hexagonal Rb2Si4O9 (space group P6_3/m) by r2SCAN → rms vibrational amplitude of rubidium in the c direction at 298 K 0.097 Å, root-mean-square displacement of rubidium perpendicular to the c axis at 298 K 0.104 Å, rms vibrational amplitude of silicon in the c direction at 298 K 0.059 Å, root-mean-square displacement of silicon perpendicular to the c axis at 298 K 0.060 Å, rms vibrational amplitude of oxygen in the c direction at 298 K 0.087 Å, root-mean-square displacement of oxygen perpendicular to the c axis at 298 K 0.081 Å
rhombohedral Ba2EuTaO6 (space group R-3) by r2SCAN → rms vibrational amplitude of barium in the c direction at 298 K 0.098 Å, root-mean-square displacement of barium perpendicular to the c axis at 298 K 0.093 Å, rms vibrational amplitude of europium in the c direction at 298 K 0.070 Å, root-mean-square displacement of europium perpendicular to the c axis at 298 K 0.066 Å, rms vibrational amplitude of tantalum in the c direction at 298 K 0.064 Å, root-mean-square displacement of tantalum perpendicular to the c axis at 298 K 0.059 Å
parsonsite (Pb2UO2(PO4)2) by r2SCAN → rms displacement of P along the a axis at 298 K 0.079 Å, RMS atomic displacement (P, b axis, 298 K) 0.094 Å, rms vibrational amplitude of phosphorus in the c direction at 298 K 0.090 Å, rms displacement of O along the a axis at 298 K 0.112 Å, RMS atomic displacement (O, b axis, 298 K) 0.124 Å, rms vibrational amplitude of oxygen in the c direction at 298 K 0.126 Å
monoclinic Dy2CuB8O16 (space group P2_1/c) by r2SCAN → rms displacement of B along the a axis at 298 K 0.063 Å, RMS atomic displacement (B, b axis, 298 K) 0.068 Å, rms vibrational amplitude of boron in the c direction at 298 K 0.080 Å, rms displacement of O along the a axis at 298 K 0.075 Å, RMS atomic displacement (O, b axis, 298 K) 0.082 Å, rms vibrational amplitude of oxygen in the c direction at 298 K 0.100 Å
hexagonal potassium metaplumbate (space group P6_3/mcm) by r2SCAN → rms vibrational amplitude of potassium in the c direction at 298 K 0.112 Å, root-mean-square displacement of potassium perpendicular to the c axis at 298 K 0.110 Å, rms vibrational amplitude of lead in the c direction at 298 K 0.087 Å, root-mean-square displacement of lead perpendicular to the c axis at 298 K 0.071 Å, rms vibrational amplitude of oxygen in the c direction at 298 K 0.095 Å, root-mean-square displacement of oxygen perpendicular to the c axis at 298 K 0.094 Å
LiTa3O8 (space group P21/c) by r2SCAN → rms displacement of O along the a axis at 298 K 0.078 Å, RMS atomic displacement (O, b axis, 298 K) 0.075 Å, rms vibrational amplitude of oxygen in the c direction at 298 K 0.078 Å
Ho(OH)2Cl (space group P21/m) by r2SCAN+rVV10 → rms displacement of H along the a axis at 298 K 0.167 Å, RMS atomic displacement (H, b axis, 298 K) 0.185 Å, rms vibrational amplitude of hydrogen in the c direction at 298 K 0.127 Å, rms displacement of Cl along the a axis at 298 K 0.116 Å, RMS atomic displacement (Cl, b axis, 298 K) 0.098 Å, rms vibrational amplitude of chlorine in the c direction at 298 K 0.095 Å
LiBeBO3 (space group P-1) by r2SCAN → rms displacement of Li along the a axis at 298 K 0.093 Å, RMS atomic displacement (Li, b axis, 298 K) 0.098 Å, rms vibrational amplitude of lithium in the c direction at 298 K 0.116 Å, rms displacement of Be along the a axis at 298 K 0.073 Å, RMS atomic displacement (Be, b axis, 298 K) 0.072 Å, rms vibrational amplitude of beryllium in the c direction at 298 K 0.093 Å
monoclinic Sc2(SeO3)(SeO4)(TeO3) (space group P2_1/c) by r2SCAN → rms displacement of Sc along the a axis at 298 K 0.079 Å, RMS atomic displacement (Sc, b axis, 298 K) 0.087 Å, rms vibrational amplitude of scandium in the c direction at 298 K 0.100 Å, rms displacement of Te along the a axis at 298 K 0.083 Å, RMS atomic displacement (Te, b axis, 298 K) 0.084 Å, rms vibrational amplitude of tellurium in the c direction at 298 K 0.091 Å
triclinic BiVO(PO4) (space group P-1) by r2SCAN+U → rms displacement of Bi along the a axis at 298 K 0.079 Å, RMS atomic displacement (Bi, b axis, 298 K) 0.069 Å, rms vibrational amplitude of bismuth in the c direction at 298 K 0.085 Å, rms displacement of V along the a axis at 298 K 0.070 Å, RMS atomic displacement (V, b axis, 298 K) 0.075 Å, rms vibrational amplitude of vanadium in the c direction at 298 K 0.076 Å
monoclinic europic chloride (space group P2_1/m) by r2SCAN+rVV10 → rms displacement of Eu along the a axis at 298 K 0.113 Å, RMS atomic displacement (Eu, b axis, 298 K) 0.095 Å, rms vibrational amplitude of europium in the c direction at 298 K 0.109 Å, rms displacement of Cl along the a axis at 298 K 0.117 Å, RMS atomic displacement (Cl, b axis, 298 K) 0.116 Å, rms vibrational amplitude of chlorine in the c direction at 298 K 0.116 Å
rhombohedral RbErO2 (space group R-3m) by r2SCAN → rms vibrational amplitude of rubidium in the c direction at 298 K 0.099 Å, root-mean-square displacement of rubidium perpendicular to the c axis at 298 K 0.104 Å, rms vibrational amplitude of erbium in the c direction at 298 K 0.073 Å, root-mean-square displacement of erbium perpendicular to the c axis at 298 K 0.061 Å, rms vibrational amplitude of oxygen in the c direction at 298 K 0.082 Å, root-mean-square displacement of oxygen perpendicular to the c axis at 298 K 0.077 Å
MgAl2GeN4 (space group I-42m) by r2SCAN → rms vibrational amplitude of nitrogen in the c direction at 298 K 0.063 Å, root-mean-square displacement of nitrogen perpendicular to the c axis at 298 K 0.061 Å
tetragonal V4Zn5 (space group I4/mmm) by r2SCAN → rms vibrational amplitude of vanadium in the c direction at 298 K 0.074 Å, root-mean-square displacement of vanadium perpendicular to the c axis at 298 K 0.073 Å, rms vibrational amplitude of zinc in the c direction at 298 K 0.094 Å, root-mean-square displacement of zinc perpendicular to the c axis at 298 K 0.086 Å
triclinic YO2 (space group P-1) by r2SCAN → rms displacement of Y along the a axis at 298 K 0.069 Å, RMS atomic displacement (Y, b axis, 298 K) 0.069 Å, rms vibrational amplitude of yttrium in the c direction at 298 K 0.073 Å, rms displacement of O along the a axis at 298 K 0.100 Å, RMS atomic displacement (O, b axis, 298 K) 0.089 Å, rms vibrational amplitude of oxygen in the c direction at 298 K 0.105 Å
Ni2Si(P2O7)2 (space group C2/c) by r2SCAN+U → rms displacement of P along the a axis at 298 K 0.068 Å, RMS atomic displacement (P, b axis, 298 K) 0.073 Å, rms vibrational amplitude of phosphorus in the c direction at 298 K 0.069 Å, rms displacement of O along the a axis at 298 K 0.091 Å, RMS atomic displacement (O, b axis, 298 K) 0.098 Å, rms vibrational amplitude of oxygen in the c direction at 298 K 0.097 Å
rhombohedral CaNi2TeO6 (space group R3) by r2SCAN+U → rms vibrational amplitude of calcium in the c direction at 298 K 0.078 Å, root-mean-square displacement of calcium perpendicular to the c axis at 298 K 0.074 Å, rms vibrational amplitude of nickel in the c direction at 298 K 0.071 Å, root-mean-square displacement of nickel perpendicular to the c axis at 298 K 0.068 Å, rms vibrational amplitude of tellurium in the c direction at 298 K 0.055 Å, root-mean-square displacement of tellurium perpendicular to the c axis at 298 K 0.054 Å
Ba2La2ZnW2O12 (space group R-3) by r2SCAN → rms vibrational amplitude of barium in the c direction at 298 K 0.100 Å, root-mean-square displacement of barium perpendicular to the c axis at 298 K 0.085 Å, rms vibrational amplitude of lanthanum in the c direction at 298 K 0.078 Å, root-mean-square displacement of lanthanum perpendicular to the c axis at 298 K 0.078 Å, rms vibrational amplitude of zinc in the c direction at 298 K 0.084 Å, root-mean-square displacement of zinc perpendicular to the c axis at 298 K 0.074 Å
defect chalcopyrite cadmium aluminum sulfide (space group I-4) by r2SCAN → rms vibrational amplitude of cadmium in the c direction at 298 K 0.135 Å, root-mean-square displacement of cadmium perpendicular to the c axis at 298 K 0.113 Å, rms vibrational amplitude of aluminum in the c direction at 298 K 0.098 Å, root-mean-square displacement of aluminum perpendicular to the c axis at 298 K 0.100 Å, rms vibrational amplitude of sulfur in the c direction at 298 K 0.108 Å, root-mean-square displacement of sulfur perpendicular to the c axis at 298 K 0.104 Å
triclinic CrV3Se6 (space group P-1) by r2SCAN → rms displacement of Se along the a axis at 298 K 0.084 Å, RMS atomic displacement (Se, b axis, 298 K) 0.087 Å, rms vibrational amplitude of selenium in the c direction at 298 K 0.093 Å
orthorhombic MgCd2S3 (space group Cmc2_1) by r2SCAN → rms displacement of S along the a axis at 298 K 0.112 Å, RMS atomic displacement (S, b axis, 298 K) 0.112 Å, rms vibrational amplitude of sulfur in the c direction at 298 K 0.120 Å
YCrGeO5 (space group Pbam) by r2SCAN+U → rms displacement of Ge along the a axis at 298 K 0.054 Å, RMS atomic displacement (Ge, b axis, 298 K) 0.054 Å, rms vibrational amplitude of germanium in the c direction at 298 K 0.055 Å, rms displacement of O along the a axis at 298 K 0.079 Å, RMS atomic displacement (O, b axis, 298 K) 0.077 Å, rms vibrational amplitude of oxygen in the c direction at 298 K 0.065 Å
trilayer nickelate La-438 by r2SCAN+U → rms vibrational amplitude of lanthanum in the c direction at 298 K 0.069 Å, root-mean-square displacement of lanthanum perpendicular to the c axis at 298 K 0.074 Å, rms vibrational amplitude of nickel in the c direction at 298 K 0.123 Å, root-mean-square displacement of nickel perpendicular to the c axis at 298 K 0.063 Å, rms vibrational amplitude of oxygen in the c direction at 298 K 0.099 Å, root-mean-square displacement of oxygen perpendicular to the c axis at 298 K 0.079 Å
orthorhombic W2O3(PO4)2 (space group Pnma) by r2SCAN → rms displacement of W along the a axis at 298 K 0.071 Å, RMS atomic displacement (W, b axis, 298 K) 0.061 Å, rms vibrational amplitude of tungsten in the c direction at 298 K 0.072 Å, rms displacement of P along the a axis at 298 K 0.075 Å, RMS atomic displacement (P, b axis, 298 K) 0.065 Å, rms vibrational amplitude of phosphorus in the c direction at 298 K 0.075 Å